DFT results

Calculations on the reaction SiH2I2* → SiH2I* + I* on Si-terminated C54-TiSi2(111) precovered with 5.9 I per nm² (1.36 nm² cell) with harmonic transition-state theory on optB88-vdW//rev-vdW-DF2 (remark: the same calculation in rev-vdW-DF2 missed its lab check on clean surfaces' barriers; the layer has a lower arrangement that the search missed; the surface itself rearranges) yield a log10(k_1/s⁻¹), forward step, T = 200 °C of -3.8, a log10(k_1/s⁻¹), forward step, T = 300 °C of -1.1, a log10(k_1/s⁻¹), forward step, T = 400 °C of 0.9 and a log10 of the reactive sticking coefficient at 300 °C, neglecting site blocking by the layer of -12.5.